DFT results

Calculations on an O atom (neighbours In at 2.08 Å (which has 5 O), In at 2.17 Å (6 O), In at 2.20 Å (6 O), In at 2.58 Å (6 O)) in am-In$_2$O$_3$ (sample 5, generated by quenching, no defect introduced, smeared by 1 eV, energy axis anchored to the peak position measured for ZnO) with r2SCAN with a full core hole (remark: not checked against measurements; a learned potential made the glass) yield a cross section at the 1st of 2 maxima in the O K-edge NEXAFS spectrum of 1.08 Mb and an O K-edge XAS peak cross-section (peak 2 of 2) of 0.82 Mb. Calculations on Mo(C$_6$H$_6$)(CO)$_3$* → Mo(cyclo[CCHCHCHCHCH])(CO)$_3$* + H* on C$_6$H$_6$-precovered Mo(110) (1.7 C$_6$H$_6$/nm²) (slab cell with a surface area of 1.75 nm²) with harmonic transition-state theory on RPBE//rev-vdW-DF2 (remark: the barrier may be too high, as the path starts above the reactants' lowest state; may be too fast, as any rise to the separated fragments isn't counted) yield a log10(k$_1$/s⁻¹), forward step, T = 200 °C of -11.6, a log10(k$_1$/s⁻¹), forward step, T = 300 °C of -7.2, a log10(k$_1$/s⁻¹), forward step, T = 400 °C of -4.1 and a log10(reaction probability per collision from the gas) at 300 °C, site blocking by the layer ignored of -6.8. Calculations on an In atom (neighbours O at 2.09, 2.14, 2.18, 2.19, 2.20 and 2.39 Å; nearest metal Zn at 2.95 Å) in In-Ga-Zn oxide (amorphous, 2:1:3 metal atomic ratio) (undefected host, quenched structure no. 5) with HSE06 ΔSCF on r2SCAN geometries (remark: not checked against measurements; a learned potential made the glass) yield an In 3d BE shift vs. mean In BE of the defect-free film of -0.03 eV. With r2SCAN+rVV10, we obtain for the reaction Sn(C2H5)2* + F* + C2H6(g) → Sn(C2H5)3* + HF(g) at a top Sn atom (originally bonded to 6 F) on (001) SnF$_4$ (1.65 nm² slab cell) (remark: not checked against measurements; a state may be metastable) an energy change on ligand uptake of 2.16 eV. Calculations on one impact of a neutral 25 eV Ar atom on hydroxylated monoclinic HfO$_2$($\bar{1}$11), 2.3 terminal and 2.3 bridging OH groups per square nanometre, after 4.6 OH-to-fluorine exchanges per square nanometre (along the normal, straight-in line passing 1.81 Å from O (z = −0.2 Å) and 0.91 Å from O (z = −1.0 Å), z from the top, slab at 0 K, when the projectile feels its largest force) with r2SCAN+rVV10 on r2SCAN geometries (remark: not checked against measurements; one trajectory, not a mean) yield a potential energy relative to the slab at rest and the projectile at infinity of 14.40 eV. Calculations on diffusion of the pair of substitutional S and a vacancy on Al sites in bulk Al3Sc with RPBE (remark: the same calculation in r2SCAN missed its lab check) yield an E$_{mig}$ of 1.23 eV. Calculations on cubic rocksalt (B1) GaN with magnesium and tin substituting 8.33% and 8.33% of the cations, respectively (no applied stress, one SQS realization with cell contents Ga$_{40}$Mg$_4$Sn$_4$N$_{48}$) with r2SCAN+rVV10 yield an average Bader charge of Ga of 1.75 e, an average Bader charge of Sn of 2.24 e, an average Bader charge of Mg of 1.73 e and an average Bader charge of N of -1.78 e. Calculations on gas-phase DEA of Pt(OH)(Me-amd) giving the Pt(OH)⁻ anion and a neutral Me-amd radical (Me-amd: N,N'-dimethylacetamidinato) with r2SCAN-D4//ωB97X-D3(BJ) (remark: not checked against measurements) yield a thermochemical reaction threshold ΔE(0 K) of 2.07 eV. With DD-PBE0 on HSE06 geometries, we obtain for a nitrogen atom occupying an oxygen lattice site adjacent to interstitial hydrogen (N$_{O}$–H$_{i}$) in quartz-type GeO$_2$ (charge state +1, total spin 1/2, approximate point group C1) a spin population summed over all Ge atoms of -0.01 electrons, a spin population summed over all H atoms of 0.05 electrons, a spin population summed over all N atoms of 0.89 electrons and a spin population summed over all O atoms of 0.08 electrons. Calculations on one impact of a neutral 50 eV Ar atom on pristine Cu(111) (incidence angle 75° from the surface normal, impact parameters 1.68 and 0.98 Å to two top-layer Cu atoms, slab at 0 K, depth measured from the topmost host atom, positive inward) with r2SCAN molecular dynamics (remark: one trajectory, not a mean) yield a depth z of the projectile 0.8 fs into the simulation of -3.97 Å, a depth z of the projectile 5 fs into the simulation of -3.80 Å, a depth z of the projectile 9.2 fs into the simulation of -3.64 Å, a depth z of the projectile 13.4 fs into the simulation of -3.47 Å, a depth z of the projectile 17.6 fs into the simulation of -3.30 Å and a depth z of the projectile 21.8 fs into the simulation of -3.13 Å. Calculations on the gas-phase dissociation NbCl4(OSiMe3)⁻ → NbCl3(OSiMe3) + Cl⁻ with ωB97M-V//ωB97X-D3(BJ) (remark: not checked against measurements) yield an energy change on dissociation at 0 K of 2.49 eV. Calculations on a carbon atom occupying an arsenic lattice site adjacent to a missing arsenic atom (C$_{As}$–v$_{As}$) in zincblende GaAs [F$\bar{4}$3m, #216] (charge -1, spin 1/2, about C1 symmetry, nucleus: Ga with 3 As at 2.50 to 2.61 Å and 1 Ga at 2.84 Å, 3.56 Å from the atom with the most spin) with hybrid DFT (HSE06) (remark: this charge is never the stable one; the isotropic part lacks core polarization) yield a ⁶⁹Ga isotropic hyperfine coupling of 277 MHz and a Ga-69 dipolar hyperfine constant A$_{dip}$ (A∥ = A$_{iso}$ + 2A_dip) of 9.03 MHz. With DFT (r2SCAN), we obtain for an O atom (bonded to 1 In and 2 Ga; 2.97 Å from the defect) at interstitial H (charge -1; as H on metal; nearest metals Ga at 1.5 Å, In at 2.2 Å, Ga at 2.7 Å, Ga at 3.1 Å and Ga at 3.2 Å) in non-crystalline In-Ga oxide of metal composition In:Ga = 1:5 (remark: such values missed their lab check; a learned potential made the glass; usually not the lowest form at this charge) a ¹⁷O quadrupolar coupling constant C_Q of 4.88 MHz and an electric field gradient asymmetry parameter of 0.48. Calculations on Ti randomly substituted for Al in Al [Fm$\bar{3}$m, #225] (defect-to-lattice-site ratio 5.8:100) with r2SCAN on PBEsol geometries yield a density of states at the Fermi level of 0.42 states/(eV atom). With rev-vdW-DF2, we obtain for HI adsorbed on Ru(0001) precovered with 2.9 PF3 per nm² (1.02 nm² cell) a shortest I-Ru distance (adsorbate I, surface Ru) of 2.72 Å and an internal I-H bond length of the adsorbate of 1.69 Å. Calculations on polar orthorhombic (Pca21) HfO2 with Sn on 6.25% of the cation sites (clamped to the polar phase's (111) plane at 0% biaxial strain, in its own lowest orientation, one quasi-random Hf30Sn2O64 cell) with DFT (LDA) (remark: not checked against measurements) yield a smallest pseudocubic lattice constant of 4.974 Å, a length of the middle pseudocubic axis of 4.998 Å and a max(a$_{pc}$, b$_{pc}$, c$_{pc}$) of 5.188 Å.